At the vdW-DF-cx level, PtAuAg2(110) surface (Pmm2) (t_film = 6.9 Å) shows an electronic DOS in a window of about ±0.2 eV centered on the Fermi energy of 0.347 states/eV per atom.

According to DFT-r2SCAN, a Hg_In center (site 2 of 3) in In2PAs (I2_12_12_1) (1 in every 16 substituted) (remark: doubtful) has a cell spin magnetic moment of 0.228 Bohr magnetons and a largest single-site spin moment (m_max) of 0.054 Bohr magnetons.